Calculated properties

Compound; System; Theory; Remark; ¹⁷O quadrupole coupling constant (C_Q) [MHz]; Quadrupole asymmetry parameter η
amorphous InGaZnO4 cooled from the melt at 270 K/ps; "O atom (bonded to 1 Ga and 3 Zn; 3.92 Å from the defect) at interstitial H (charge -1; as H on metal; nearest metals Ga at 1.7 Å, In at 2.3 Å, Ga at 2.5 Å, Ga at 2.6 Å and Zn at 3.1 Å)"; r2SCAN; "such values missed their lab check; a learned potential made the glass; usually not the lowest form at this charge"; -2.85; 0.66